Computed values

| Compound | Space group | System | Method | Remark | γ_surf [J/m2] | observed |
|---|---|---|---|---|---|---|
| YSeH (11-20) surface | P-6m2 | film 7.6 angstroms in thickness | GGA-PBEsol | - | 1.2 | - |
| CoFe | Amm2 | (010) surface, 8.0 Å film | EAM (force field) | - | 1.8 | - |
| Zn3SSe2 (10-10) surface | P63mc | film 10.3 angstroms in thickness | GGA-PBE | - | 0.3 | - |
| Nb2TiN3 (010) surface | Cmcm | film 15.3 angstroms in thickness | PET-OMat-S (machine-learned potential) | - | 1.8 | - |
| Cd2MgPAs (11-20) surface | P3m1 | film 8.4 angstroms in thickness | LDA | doubtful: it includes the strain energy of another functional's geometry | 0.8 | - |
| Ru (0001) surface | - | film 12.9 angstroms in thickness | GGA-PBEsol | - | 3.0 | - |
| ScLi (100) surface | P4/nmm | film 6.4 angstroms in thickness | MACE-MPA-0 (machine-learned potential) | - | 0.8 | - |
| pyrite-type NiAs2 (001) surface | - | film 11.6 angstroms in thickness | r²SCAN | doubtful: it includes the strain energy of another functional's geometry | 0.8 | - |
| HfMoO5 | Pmn21 | (100) surface, 7.7 Å film | PET-MAD-S 1.6 (machine-learned potential) | - | 0.3 | - |
| RuCo2 | C2/m | (100) surface, 9.0 Å film | GGA-PBEsol | - | 3.0 | - |
| AlCuCoMn (110) surface | P4mm | film 8.3 angstroms in thickness | GGA-PBE | not the ground state | 1.6 | - |
| PtCu | P4mm | (110) surface, 3.9 Å film | LDA | - | 2.4 | - |
| CuPt-ordered GaInSb2 (11-20) surface | - | film 6.8 angstroms in thickness | PET-MAD-S 1.6 (machine-learned potential) | - | 0.5 | - |
| C49-TiSi2 (001) surface | - | film 8.9 angstroms in thickness | GGA-PBEsol | - | 1.9 | - |
| AuMg3 (0001) surface | P63/mmc | film 12.9 angstroms in thickness | LDA+SOC | doubtful: it includes the strain energy of another functional's geometry | 1.0 | - |
| TiIrO4 | Cmmm | (010) surface, 13.0 Å film | GGA-PBE | - | 0.8 | - |
| MoW3Si8 (010) surface | Cmmm | film 3.9 angstroms in thickness | PET-OMAD-S (machine-learned potential) | - | 2.5 | - |
| Y2O3 (0001) surface | R-3c | film 10.1 angstroms in thickness | SevenNet-l3i5 (machine-learned potential) | - | 1.3 | Y2O3 (cubic, Ia-3): mean surface energy 1.66 J/m² (surface enthalpy) |
| ZrHfO4 (010) surface | P21/m | film 5.4 angstroms in thickness | GGA-PBE | - | 1.6 | - |
| MoW (100) surface | Cmmm | film 9.4 angstroms in thickness | PET-MAD-S 1.6 (machine-learned potential) | - | 3.8 | - |
| Al2Ga3P5 (11-20) surface | R3m | film 3.9 angstroms in thickness | PET-MAD-S 1.6 (machine-learned potential) | - | 0.8 | - |
| TiZrN2 (110) surface | P4/mmm | film 8.8 angstroms in thickness | vdW-DF | doubtful: it includes the strain energy of another functional's geometry | 1.3 | - |
| L10 NiFe | P4/mmm | (110) surface, 5.2 Å film | PET-OMat-S (machine-learned potential) | - | 2.5 | - |
| Mo3CrC2N2 (11-20) surface | P-6m2 | film 7.1 angstroms in thickness | SevenNet-l3i5 (machine-learned potential) | - | 2.6 | - |